First-principles data

Crystal	System	Functional	Remark	Result
Si on Ga's site with added H near the interface of Al2O3 on GaN(0001)	6.1 Å into the GaN from interface 1, the Ga face, (0001), of GaN against Al2O3	r2SCAN	one site in one model; the passivant doesn't stay bonded at the defect; not checked against measurements	binding energy (positive if bound) relative to interstitial H 5.1 Å into the GaN (Fermi level at the VBM of GaN) -0.32 eV; binding energy (positive if bound) relative to interstitial H 5.1 Å into the GaN (Fermi level at mid-gap of GaN) -0.32 eV
a Ga dangling bond (backed by three N) with added H near the interface of HfO2 on GaN(0001)	0.7 Å into the GaN from interface 1, the Ga face, (0001), of GaN against HfO2	r2SCAN	one site in one model; a lower structure may be missing; not checked against measurements	binding energy (positive if bound) relative to interstitial H 5.1 Å into the GaN (Fermi level at mid-gap of GaN) 0.72 eV; binding energy (positive if bound) relative to interstitial H 5.1 Å into the GaN (Fermi level at the CBM of GaN) 2.90 eV